When HfIr2Zn in No. 225 is calculated with rev-vdW-DF2 (remark: doubtful), the density of states within about 0.4 eV of the Fermi level is 0.176 states/eV per atom.

When A15 Nb3Au is calculated with GAM, the density of states within about 0.4 eV of the Fermi level is 1.218 states/eV per atom.

We ran r2SCAN on Au incorporated on the Pd sublattice in BaPd2P in No. 141 (1 out of 16) and found that its density of states within about 0.4 eV of the Fermi level is 0.304 states/eV per atom.

When Bi incorporated on the Si sublattice in palladium silicide in No. 225 (1 out of 8) is calculated with AM05, the density of states within about 0.4 eV of the Fermi level is 0.512 states/eV per atom.

When Sr2TiCrO6 in Fm-3m is calculated with PBEsol, the density of states within about 0.4 eV of the Fermi level is 0.290 states/eV per atom, the spin polarisation near the Fermi level is 97.54 % and the largest spin moment on one atom is 1.625 μB.

We ran HSE06 on Nb incorporated on the W sublattice in ordered W0.5Mo0.5Pd2 in No. 123 (1 out of 9) and found that its density of states within about 0.4 eV of the Fermi level is 0.584 states/eV per atom.

We ran PBEsol on a neutral In-on-Rh antisite in MgRh2In in No. 123 (32-site supercell) and found that its density of states within about 0.4 eV of the Fermi level is 0.282 states/eV per atom.

We ran LDA (VWN) on Nb substituting for Fe in FeSn2 in I4/mcm (25% Nb) (remark: not the ground state) and found that its density of states within about 0.4 eV of the Fermi level is 0.747 states/eV per atom, its spin polarisation near the Fermi level is -23.60 %, its net spin moment of the cell is 4.387 μB and its largest spin moment on one atom is 2.025 μB.

We ran N12 on Fe4CoPd2Cu in P4/mmm and found that its density of states within about 0.4 eV of the Fermi level is 0.972 states/eV per atom, its spin polarisation near the Fermi level is -47.44 % and its largest spin moment on one atom is 2.604 μB.

When FeGa4Al in No. 140 is calculated with HSE06, the density of states within about 0.4 eV of the Fermi level is 0.309 states/eV per atom, the spin polarisation near the Fermi level is -27.49 % and the largest spin moment on one atom is 2.469 μB.

When Pb incorporated on the Sn sublattice (site 1 of 3) in ordered Sn0.3Ge0.6Si0.1 in No. 8 (1 out of 9) is calculated with HSE06, the density of states within about 0.4 eV of the Fermi level is 0.018 states/eV per atom.

We ran LDA on Si substituting for As in Ag3AsSe4 in P-43m (1 in 4) and found that its density of states within about 0.4 eV of the Fermi level is 0.468 states/eV per atom.

When LaPtAu3 in No. 44 is calculated with HSE06, the density of states within about 0.4 eV of the Fermi level is 0.341 states/eV per atom, the shear modulus (Hill average) is 13.69 GPa, the Young's modulus (Hill average) is 39.44 GPa, the highest zone-centre vibration of the computed cell is 179.8 cm⁻¹, the Poisson's ratio (Hill average) is 0.441 and the longitudinal speed of sound in a polycrystal is 2.983 km/s.

When Mn incorporated on the Ti sublattice in Ti2V3Fe in No. 166 (1 out of 8) is calculated with PBEsol, the density of states within about 0.4 eV of the Fermi level is 0.905 states/eV per atom, the spin polarisation near the Fermi level is 9.25 % and the largest spin moment on one atom is 1.907 μB.

When FeGaGe in No. 70 is calculated with r2SCAN, the density of states within about 0.4 eV of the Fermi level is 0.423 states/eV per atom, the spin polarisation near the Fermi level is -14.18 % and the largest spin moment on one atom is 1.805 μB.

When O substituting for S (site 2 of 2) in BaHf4S8 in R-3m (1 in 16) is calculated with PBEsol, the density of states within about 0.4 eV of the Fermi level is 0.320 states/eV per atom.

We ran r2SCAN on Co substituting for Ni in Ru3NiAl4 in Pmmm (16.7% Co) and found that its density of states within about 0.4 eV of the Fermi level is 0.539 states/eV per atom.

We ran r2SCAN+D3(BJ) on Sc3TlB in No. 166 and found that its density of states within about 0.4 eV of the Fermi level is 0.855 states/eV per atom.

When TiRhCu2 in No. 139 is calculated with optB88-vdW, the density of states within about 0.4 eV of the Fermi level is 0.427 states/eV per atom.

When a neutral In-on-Zn antisite (site 3 of 3) in Zn12In in No. 12 (26-site supercell) is calculated with r2SCAN+SOC, the density of states within about 0.4 eV of the Fermi level is 0.291 states/eV per atom.

We ran vdW-DF2 on Pb incorporated on the Al sublattice (8-fold site) in RhCo2NiAl4 in No. 166 (Pb doping level: 3.57%) and found that its density of states within about 0.4 eV of the Fermi level is 0.495 states/eV per atom, its spin polarisation near the Fermi level is 0.65 %, its net spin moment of the cell is 9.855 μB and its largest spin moment on one atom is 0.580 μB.

We ran rev-vdW-DF2 on Fe2Co5Ni3 in No. 156 and found that its density of states within about 0.4 eV of the Fermi level is 1.399 states/eV per atom, its spin polarisation near the Fermi level is -23.63 % and its largest spin moment on one atom is 2.046 μB.

When Ga substituting for Mo in A15 Mo3Sn in Pm-3n (1 in 24) is calculated with r2SCAN, the density of states within about 0.4 eV of the Fermi level is 0.563 states/eV per atom.

We ran r2SCAN+D3(BJ)+SOC on Sn incorporated on the Pd sublattice (site 2 of 2) in D022 TaPd3 (1 out of 27) and found that its density of states within about 0.4 eV of the Fermi level is 0.443 states/eV per atom.